First-principles data

AgInGeSe4 in I-4, neutral In vacancy, 35-atom cell, from the pure elements / LDA (remark: doubtful: it includes the strain energy of another functional's geometry) / E_f: 3.45 eV
Mo5Se8Te2 in Cm, sheet, 2 layers / r²SCAN / calculated band gap: 1.25 eV
Au12Cu3Zn intermetallic in #123, Cu_Au⁰ (site 5 of 5), 32 atoms per supercell / r²SCAN / density of states within about 0.4 eV of the Fermi energy: 0.283 states/eV per atom
SiP in #160, two-dimensional structure, N = 2 layers / rVV10 / cleaving energy: 0.39 J/m2
strontium thallium oxide SrTl2O2 in #166, Pb_Tl, 1 out of 14 / r²SCAN+D3(BJ) / substitution energy: 0.61 eV
VCrCl4I2 in #12 / r²SCAN+rVV10 (remark: not the ground state) / ΔH_f: -1.36 eV per atom
Fe2Co intermetallic in #164, (10-10) face, 10.3 Å slab / HSE06 (remark: doubtful: it includes the strain energy of another functional's geometry) / surface energy γ: 2.57 J/m2
Ca3Ir2Ga intermetallic in #167, Li_Ga, 1 out of 4 / rev-vdW-DF2 / density of states within about 0.4 eV of the Fermi energy: 0.490 states/eV per atom